Simulation summary

the reactant complex (RC) for the ligand-exchange reaction BCl3 + Al(C2H5)3 → BCl2CH2CH3 + Al(C2H5)2Cl in the gas phase (singlet) was studied in ωB97M-V//ωB97X-D3(BJ) (remark: not checked against measurements), where its enthalpy at 298 K relative to the separated reactants equals -22.6 kJ/mol.
Within PW6B95-D3(BJ)//ωB97X-D3(BJ), the reactant complex (RC) of the protolysis NbCl5(g) + CH3OH(g) → Nb(CH3O)Cl4(g) + HCl(g) (singlet) (remark: not checked against measurements) is found to have an enthalpy at 298 K relative to the separated reactants of -75.3 kJ/mol.